Simulation summary

Q: What does r2SCAN+rVV10 and r2SCAN give for β-AgI (P63mc) (remark: signs depend on the cell's orientation)?
A: The piezoelectric stress constant (e15) is -0.13 C/m², the piezoelectric stress constant (e31) is -0.15 C/m² and the piezoelectric stress constant (e33) is 0.27 C/m².

Task: estimate the r2SCAN+U and HSE06 result for Ir1 Ni1 O6 Sb1 (No. 102) (remark: signs depend on the cell's orientation).
Answer: piezoelectric stress constant (e15) -0.16 C/m², piezoelectric stress constant (e31) -0.04 C/m² and piezoelectric stress constant (e33) 0.14 C/m²

Task: estimate the r2SCAN meta-GGA result for NbO2F (Cc) (remark: signs depend on the cell's orientation).
Answer: piezoelectric stress constant (e11) -3.44 C/m², piezoelectric stress constant (e12) 1.27 C/m², piezoelectric stress constant (e13) -0.78 C/m², piezoelectric stress constant (e15) -1.52 C/m², piezoelectric stress constant (e24) -0.27 C/m² and piezoelectric stress constant (e26) 0.08 C/m²

Q: What does r2SCAN meta-GGA give for Ca1 Ge2 O7 Zr1 (No. 5) (remark: signs depend on the cell's orientation)?
A: The piezoelectric stress constant (e34) is -1.97 C/m² and the piezoelectric stress constant (e36) is 0.25 C/m².

Q: What does r2SCAN meta-GGA give for GaAl2N3 (Cc) (remark: signs depend on the cell's orientation)?
A: The piezoelectric stress constant (e31) is 0.26 C/m², the piezoelectric stress constant (e32) is 0.26 C/m², the piezoelectric stress constant (e33) is -0.53 C/m² and the piezoelectric stress constant (e35) is 0.00 C/m².

Q: What does r2SCAN meta-GGA give for K1 Nd1 O12 P4 (No. 4) (remark: signs depend on the cell's orientation)?
A: The piezoelectric stress constant (e34) is 0.09 C/m² and the piezoelectric stress constant (e36) is 0.05 C/m².

Task: estimate the r2SCAN+rVV10 and r2SCAN result for Ag2ZnI4 (silver zinc iodide) (No. 31) (remark: signs depend on the cell's orientation).
Answer: piezoelectric stress constant (e15) 0.11 C/m², piezoelectric stress constant (e24) 0.12 C/m², piezoelectric stress constant (e31) 0.16 C/m², piezoelectric stress constant (e32) 0.12 C/m² and piezoelectric stress constant (e33) -0.17 C/m²

Task: estimate the r2SCAN+rVV10 and r2SCAN result for ordered ZnTe0.25Se0.75 (No. 160) (remark: signs depend on the cell's orientation).
Answer: piezoelectric stress constant (e15) 0.00 C/m², piezoelectric stress constant (e22) -0.01 C/m², piezoelectric stress constant (e31) 0.03 C/m² and piezoelectric stress constant (e33) 0.05 C/m²